Calculated properties

1. Cu₂Al₃ in P-3m1, +1.6% equibiaxial strain in (0001): r2SCAN meta-GGA (remark: without LO-TO splitting) ω_max(Γ) 360 cm^-1
2. ZrW2 in Fd-3m, -2.4% biaxial strain in the (001) plane: DFT (PBE) (remark: without LO-TO splitting) ω_max(Γ) 269 cm^-1
3. Cs₃Cl₂Br in Immm: DFT (PBE) (remark: without LO-TO splitting) ω_max(Γ) 107 cm^-1
4. In₂SeS in R3m: PBE+D3(BJ) (remark: without LO-TO splitting) ω_max(Γ) 263 cm^-1